crystal; space group; case; functional; remark; result
WSiC2; Cm, no. 8; -; PBE; doubtful: the average over energy may be far from the value at the Fermi level itself, and can even change the other way; density of electronic states g(E) within roughly 0.4 eV on either side of the Fermi level 0.343 states/eV per atom
Hf2Pt3Se10; P-3m1, no. 164; -; LDA; -; density of electronic states g(E) within roughly 0.4 eV on either side of the Fermi level 0.197 states/eV per atom
CoPt2Ni; Cmmm; +0.75% biaxial strain in the (100) plane; PBE; not the ground state; "density of electronic states g(E) within roughly 0.4 eV on either side of the Fermi level 1.514 states/eV per atom; largest local magnetic moment (spin contribution) 1.887 Bohr magnetons"
Zr2SeTe3; P-6m2, no. 187; P3m1-type order, 15% pairs of dissimilar atoms; PBE+D3(BJ); -; "density of electronic states g(E) within roughly 0.4 eV on either side of the Fermi level 0.501 states/eV per atom; energy relative to the P3m1 ordering with 20% unlike pairs 11.84 meV atom⁻¹"
SnGe2WO8; Cmm2, no. 35; -; LDA; -; density of electronic states g(E) within roughly 0.4 eV on either side of the Fermi level 0.238 states/eV per atom
MoPt2Si3; Pmc21, no. 26; (001) biaxial strain, ε_∥ = +2%, ε_⊥ = 0; PBEsol; -; "density of electronic states g(E) within roughly 0.4 eV on either side of the Fermi level 0.220 states/eV per atom; strain energy 17.49 meV atom⁻¹; average of the two in-plane principal stresses (tension taken as positive) 9.133 GPa"
HfZrTa2O8; Pm, no. 6; -; PBE; -; density of electronic states g(E) within roughly 0.4 eV on either side of the Fermi level 0.389 states/eV per atom
HfV4C3; P63/mmc; at 5 GPa; PBEsol; -; density of electronic states g(E) within roughly 0.4 eV on either side of the Fermi level 0.662 states/eV per atom